Computed values

harmonic transition-state theory on r2SCAN+rVV10//rev-vdW-DF2 gives the reaction Al(CH3)2Cl* → Al(CH3)Cl* + CH3* on Al-terminated Al3Ta(110) precovered with 8.6 CH3O per nm² (1.4 nm² cell) (remark: the same calculation in rev-vdW-DF2 missed its lab check on clean surfaces' barriers; an adsorbed state may be short-lived; the layer has a lower arrangement that the search missed; the surface itself rearranges; the layer rearranges into a higher form than its reference, and a lower one may exist; may be too fast, as any rise to the separated fragments isn't counted) a log10 k_fwd (s⁻¹) at 200 °C of -8.7, a log10 k_fwd (s⁻¹) at 300 °C of -5.4 and a log10 k_fwd (s⁻¹) at 400 °C of -3.1.
rev-vdW-DF2 gives solid Fe(C12H12) (C12H12 has SMILES c1c[cH-]c(CCc2ccc[cH-]2)c1) (molecular crystal, space group Pbca, 8 formula units per primitive cell) a calculated density of 1.616 g cm⁻³, a min(a, b, c) of 7.362 angstrom, a second-smallest lattice parameter, median(a, b, c) of 12.277 angstrom and a length of the longest crystallographic axis of 19.286 angstrom.
HSE06 on r2SCAN geometries gives an O atom (bonded to 2 In and 1 Ga; 2.47 Å from the defect) at an O vacancy (charge 0; the missing O was bonded to 3 Ga; nearest metals Ga at 1.5 Å, Ga at 1.6 Å, Ga at 2.4 Å, In at 3.4 Å and Ga at 3.4 Å) in amorphous In-Ga-O with In:Ga = 1:1 (remark: such values missed their lab check; a learned potential made the glass; the sign means little, as η is near 1) a ¹⁷O NMR quadrupolar coupling parameter C_Q of 4.00 MHz.
r2SCAN predicts that an H at an O vacancy site in amorphous Sn Zn oxide with Sn and Zn in the atomic ratio 1:1 (0 charge state, H–Sn bond length 1.78 Å, shortest H···O distance 2.56 Å) (remark: a learned potential made the glass) has a Bader charge of the hydrogen atom of -0.42 e.
RPBE ΔSCF on r2SCAN+rVV10 geometries predicts that a Hf atom (in Cl2Hf; bonded to 2 Cl, and to 5 Ti of the surface) of reacted HfCl4 (split into Cl2Hf (on Ti) and 2 × Cl (on Ti)) on uncovered (0001) face of titanium (at a coverage of 0.84/nm²) (remark: its lab check passed, but had no case like this; its calibration, in a metal, may not carry over; other products may be lower; less sure for a transition metal in a compound) has a binding energy of the Hf 4f7/2 photoemission line (zero at the Fermi level, calibrated using one measured line) of 14.69 eV.
rev-vdW-DF2 predicts that adsorbed SiH4 → adsorbed SiH3 + adsorbed H on Co/Si-terminated CoSi(100) bearing 2.6 acac ligands per nm² (1.56 nm² cell, acac: acetylacetonate) (remark: this method missed its lab check on clean surfaces' barriers; the barrier may be too high, as the path starts above the reactants' lowest state; the clean surface's cell may differ in width; the clean surface's value is doubtful) has a difference in gas-referenced transition-state energy between the covered and clean surfaces (covered − clean) of 0.66 eV.
r2SCAN gives a hafnium-on-aluminum substitution paired with a nitrogen-on-oxygen substitution (HfAl–NO) in α-Al2O3 (charge 0, atom: Hf with 5 O at 1.98 to 2.15 Å and 1 N at 2.01 Å, part of the defect) a ground-state partial charge on hafnium from Bader analysis of 2.52 e.
HSE06 gives a silicon-on-hafnium antisite defect paired with a hydrogen interstitial defect (Si_Hf–H_i) in zircon-type HfSiO4 (charge +2, spin 1/2, about C1 symmetry, nucleus: Si with 5 O at 1.68 to 1.92 Å and 1 Si at 2.51 Å, part of the defect, 3.18 Å from the atom with the most spin) (remark: the isotropic part lacks core polarization) an isotropic HFCC of ²⁹Si of 0.83 MHz and a ²⁹Si anisotropic HFCC A_aniso (A∥ = A_iso + 2A_aniso) of -0.38 MHz.
rev-vdW-DF2//r2SCAN+rVV10 gives the reaction Hf* + 4 F* + 4 Si(CH3)3(OCH3)(g) → Hf vacancy + Hf(OCH3)4(g) + 4 SiF(CH3)3(g) at a top Hf atom (originally bonded to 6 F; already out on the surface, 6.3 Å from its lattice site) on fluorinated monoclinic HfO2(-111), with 18.3 F per nm² (in a rebuilt form of the surface, 1.31 nm² cell) (remark: r2SCAN+rVV10 missed its lab check on which materials etch; the surface has many rebuilt forms, and lower ones may exist; the surface is metastable, as it has a lower form) an overall reaction energy per atom removed of 1.78 eV.
optB88-vdW on rev-vdW-DF2 geometries predicts that an ordered monolayer of the thiol C6HF5S (R-SH → RS* + ½ H2, R = pentafluorophenyl) on bare Ag(111) (3.47 molecules per nm², 2 per cell) (remark: this kind of calculation missed its lab check; without the metal adatoms that real thiolates bind; such changes were mostly too negative; noisy by about 0.05 eV) has a work function shift relative to the uncoated surface of 1.00 eV.
HSE06 gives substitutional N on an O site near the amorphous HfO2/amorphous InGa3Zn2O8 interface (site in the amorphous InGa3Zn2O8 film, 2.3 Å off interface 1, bonds to 2 gallium and 1 indium) (remark: one site in one model; a metastable level; the glass itself may hold the carrier; includes a wider rearrangement of the stack; not converged with the cell's size; this method missed its lab check; includes rebonding) a mass-weighted displacement ΔQ between charge states +3 and +2 of 29.5 amu^½ Å.
DD-PBE0 on HSE06 geometries predicts that a boron-on-aluminum substitution paired with interstitial nitrogen (B_Al–N_i) in wurtzite AlN (charge 0, spin 1/2, about Cs symmetry, nucleus: B with 4 N at 1.51 to 1.64 Å, part of the defect, 1.51 Å from the atom with the most spin) has a ¹¹B isotropic HFCC of -18.2 MHz, a b(¹¹B) (A∥ = a + 2b) of 2.51 MHz, a ¹¹B nuclear quadrupole coupling eQV_zz/h of -0.47 MHz and a ∫(ρ↑ − ρ↓) dV over the atom's Voronoi cell of -0.002 electrons.
r2SCAN with HSE06 band edges gives a carbon-on-copper substitution (CCu) in Cu2O in #224 (μ_C = 0 eV and μ_Cu = 0 eV, referenced to the elements) (remark: not checked against measurements) a ΔE_f(q = -1) with the Fermi energy at the VBM of 3.94 eV and a formation energy ΔE_f with the Fermi level at the center of the bandgap of 2.92 eV.
HSE06 ΔSCF on r2SCAN+rVV10 geometries predicts that a C atom (bonded to 2 H, N and C; one of 3 alike) of intact adsorbed NEt3 on hydroxylated monoclinic ZrO2(-111), with 4.5 bridging OH per nm² (coverage 0.75 per nm²) (remark: its lab check passed, but had no case like this) has a C 1s core-level binding energy (CLBE, from the surface's pre-adsorption vacuum level, aligned to one measured peak) of 290.42 eV.
r2SCAN+rVV10//rev-vdW-DF2 predicts that MoCp2 adsorbed on Si-terminated hexagonal MoSi2(10-11) (remark: the same calculation in rev-vdW-DF2 missed its lab check; the surface itself rearranges) has a formation energy relative to Mo(s), CH4(g) and H2(g) of 10.69 eV.
rev-vdW-DF2 gives a layer of atomic F on the Ru/Si-terminated CsCl-type RuSi(110) surface (5.5 F/nm²) (remark: this method missed its lab check on pure metals; metastable, as a structure with another adatom moved lies lower) an average F adsorption energy referenced to gaseous HF less half a H2 molecule, negative if exothermic of -0.78 eV.
PBEsol ΔSCF on HSE06 geometries predicts that an O atom (bonded to 1 H at 1.00 Å and 3 Hf at 2.15 to 2.29 Å; bonded to the added H; 3.5 Å into the amorphous HfO2 from the interface) at an O vacancy with added H (charge +3; 2.7 Å into the amorphous HfO2 from the interface) in a stack of a-HfO2-coated a-InGaZnO4 (remark: atoms' shifts narrowly missed their lab check; one small model of the interface; includes a wider rearrangement of the stack; atoms move off their sites; the passivant doesn't stay bonded at the defect) has a XPS binding-energy shift of O 1s from the same atom's defect-free value of 1.33 eV, an initial-state part of the defect-induced O 1s BE shift (same atom, with vs. without the defect) of 0.85 eV and an O 1s ΔBE, final-state part (with defect minus without, same atom) of 0.48 eV.
LDA gives P42/nmc-phase Hf0.5Zr0.5O2 whose cation sites are 3.12% Zn and whose O sites are 1.56% vacant, the vacancies compensating the dopant (epitaxially strained to the (111) plane of the polar phase at +2% biaxial strain, in its own lowest-energy orientation, single Zr16Hf15ZnO63 SQS) (remark: the same calculation in r2SCAN+rVV10 missed its lab check; the tetragonal cell is distorted, and is tetragonal only on average) an average clamped static dielectric constant of 31.1, an out-of-plane static dielectric constant (constant strain, fourfold axis ~55° from the surface normal) of 26.6, a smallest principal component of the clamped static dielectric tensor of 20.7, a middle eigenvalue of the static dielectric tensor at fixed strain of 32.4 and a largest principal static ε_r at constant strain of 40.2.
r2SCAN+rVV10 gives a regular Si-O bond near the interface of SiO2-covered polar 4H-SiC faces (model 3) (0.2 Å into the amorphous SiO2 from interface 1, the Si face, (0001), of 4H-SiC against SiO2, total charge 0, reaction: Si-O + HF → Si-F + H-O) (remark: one path at one site in one model; not checked against measurements) an E_IS − E(site⁰) − E(HF, gas) of -0.36 eV, a transition-state energy, E_TS, with the bare neutral site and HF in the gas phase as the energy zero of 0.37 eV and a final-state energy, E_FS, with the bare neutral site and HF in the gas phase as the energy zero of -1.19 eV.
LAK on r2SCAN geometries predicts that a hydroxyl's H at interstitial H (charge +1) in amorphous In-Ga-Zn oxide (In:Ga:Zn = 3:2:1) (remark: such values missed their lab check, which had only other elements; a learned potential made the glass; some sites include a lasting rearrangement of the glass) has an unsigned quadrupolar coupling C_Q of the ²H nucleus, average of 32 sites of 0.232 MHz, a ²H nuclear quadrupole coupling constant C_Q (absolute value, minimum over 32 sites) of 0.131 MHz, a largest ²H NMR quadrupolar coupling magnitude C_Q in a set of 32 sites of 0.290 MHz, a 1σ scatter of absolute ²H C_Q values over 32 sites of 0.040 MHz, an avg. absolute ²H QCC (C_Q, 3 sites, attached O bonded to 1 Ga + 1 Zn) of 0.254 MHz and a ²H NQCC magnitude abs(C_Q), averaged over the 4 sites where its O is bonded to 2 In of 0.233 MHz.
r2SCAN predicts that NiAl(110)/3C-SiC(111) CSL heterointerface (Si-terminated SiC) with interstitial C (Γ = 1/1.16 atoms/nm², 10:14 interface supercell, twisted by 10.9°, SiC lattice strained 1.4% and -0.6%) (remark: this method missed its lab check; an idealized interface, with no sites tried inside the SiC) has a ΔW_sep per solute atom (Rice-Wang), solute on the NiAl fracture surface, negative for embrittlement of 0.10 eV.
r2SCAN+rVV10//rev-vdW-DF2 gives the reaction Ni(tmeda)Cl2* → NiCl2* + tmeda* on Al/Ni-terminated NiAl(110) precovered with 6.1 Cl per nm² (1.64 nm² cell, tmeda: tetramethylethylenediamine) (remark: the same calculation in rev-vdW-DF2 missed its lab check on clean surfaces' barriers; the barrier may be too high, as the path starts above the reactants' lowest state; the search may have missed a lower arrangement of the layer; the path may rise further; only an estimate, as no saddle converged; may be bound too weakly, as this method favours another spin) an activation energy from the adsorbed reactant of 0.52 eV.
ωB97X-D3(BJ) predicts that the product complex of the gas-phase abstraction Ir(Me-amd)(CO)2 + O → Ir(CH3NC(CH2)NCH3)(CO)2 + OH (triplet; Me-amd: N,N'-dimethylacetamidinate) has a length of the C–H bond that is cleaved in the reaction of 4.70 angstrom, a MBO of the C–H bond that breaks in the reaction of 0.00, an O-H bond distance (bond that forms during the reaction) of 0.96 angstrom and a Mayer bond order for the oxygen–hydrogen bond established in the course of the reaction of 0.97.
HISS predicts that a silicon vacancy defect paired with a hydrogen interstitial defect (v_Si–H_i) in β-Si3N4 (N↑ − N↓ equivalent to 0 μB at q = +1 and 1 μB at q = 0, higher-lying local minimum at q = 0) (remark: the same atoms are lower as another defect; such values missed their lab check) has a vertical emission energy for radiative electron capture at charge state +1 of 3.19 eV, a vertical excitation energy from the defect level to the CBM, initial charge state 0 of 6.15 eV, a vertical emission energy for radiative hole capture at charge state 0 of 0.48 eV and a vertical photoionisation energy for hole release from charge state +1 of 3.43 eV.
LAK on r2SCAN geometries predicts that a Zn atom (bonded to 3 O; 3.44 Å from the defect) at an O vacancy holding two H (charge 0; as two H on metals; the missing O was bonded to 3 Ga; nearest metals Ga at 1.7 Å, Ga at 1.9 Å, Ga at 2.3 Å, Ga at 3.3 Å and Ga at 3.4 Å) in amorphous Ga-Zn oxide (Ga:Zn = 5:1) (remark: such values missed their lab check; a learned potential made the glass) has a ⁶⁷Zn quadrupole coupling C_Q (eQV_zz/h) of 43.4 MHz.
HSE06 ΔSCF on r2SCAN+rVV10 geometries predicts that a C atom (in C5H9O2; bonded to 3 H and C; one of 2 alike) of reacted acetylacetone (enol) (turned into C5H9O2 (with H from the slab, on Si)) on α-cristobalite SiO2(101) with 4.9 Si-H per nm² (coverage 0.61 per nm²) (remark: not checked against measurements; other products may be lower) has a C 1s binding energy shift referenced to gas-phase 2,4-pentanedione (C bonded to 3 H and C), mean over 2 such atoms of -1.06 eV.
ωB97M-V//ωB97X-D3(BJ) gives the reactant complex of the gas-phase protolysis InCl3 + (CH3)2NNH2 → In(CH3N(CH3)NH)Cl2 + HCl (singlet) (remark: not checked against measurements) a H_rel (298 K, separated reactants as zero) of -144.8 kJ mol⁻¹.
r2SCAN predicts that Ga-site-doped GaAs (F-43m) with 6.9×10²⁰ Ti atoms per cm³ (3.12% of that sublattice) (ordered doping, neutral -42m-symmetry centers, lattice parameters constrained to undoped r2SCAN values, excluding spin-orbit coupling) (remark: not checked against measurements; another form is close in energy, and other methods may prefer it) has an atom-projected weight of Ti at the conduction band edge E_C of 0.1 % and a conduction band edge spin splitting (minority minus majority) of 0.003 eV.
r2SCAN gives an O atom (bonded to 3 In; 3.72 Å from the defect) at interstitial H (charge +1; as a hydroxyl; nearest metals In at 2.8 Å, In at 2.9 Å, In at 2.9 Å, In at 3.0 Å and In at 3.0 Å) in amorphous indium gallium zinc oxide with an atomic ratio of In:Ga:Zn = 10:1:1 (remark: such values missed their lab check; a learned potential made the glass; includes a lasting rearrangement of the glass) a ¹⁷O NMR quadrupolar coupling parameter C_Q of 4.81 MHz and a η_Q of 0.86.
r2SCAN on HSE06 geometries predicts that Tc on Ga's site in InGaZnO4 in P2/m (Ga and Zn ordered in rows, charge 0, spin 2, about Cs symmetry, nucleus: Ga with 5 O at 1.91 to 2.02 Å, 3.15 Å from the atom with the most spin) has a ⁶⁹Ga nuclear quadrupole coupling eQV_zz/h of 14.2 MHz and a ∫(ρ↑ − ρ↓) dV over the atom's Voronoi cell of 0.008 electrons.
PBEsol on HSE06 geometries gives a gallium-on-magnesium substitution paired with a titanium-on-magnesium substitution (GaMg–TiMg) in rock-salt MgO (charge -1, spin 1, about C2v symmetry, nucleus: Ti with 6 O at 2.16 to 2.28 Å, part of the defect and with the most spin) (remark: transition-metal guests' couplings missed their lab check; much of the isotropic part may be the PAW potential's error; the orbital term is left out, and may be large) an isotropic part of the ⁴⁷Ti hyperfine tensor of 28.1 MHz.
r2SCAN+rVV10 gives bilayer AlSe (GaSe type), antiparallel, AbbA CbbC (stacking notation starts at the bottom, capitals mark anions) (remark: not checked against measurements) an energy of the top of the valence band measured from the vacuum level on the upper side, at 0.21 of the distance from Γ to K of -5.813 eV, a contribution of layer 1 from the bottom to the valence band maximum of 50 %, a contribution of layer 2 from the bottom to the valence band maximum of 50 %, an E_CBM − E_vac(top) at 0.92 of the way from Γ to M of -3.832 eV, a contribution of layer 1 from the bottom to the conduction band minimum of 50 % and a contribution of layer 2 from the bottom to the conduction band minimum of 50 %.